crystal & space group & case & theory & average DOS within approximately ±0.4 eV of the Fermi level [states/eV per atom] \\
\hline
tetragonal AgBi$_{2}$Pd$_{9}$ & P4/mmm & neutral Pd-on-Bi antisite, 24-site supercell & PBEsol & 0.885 \\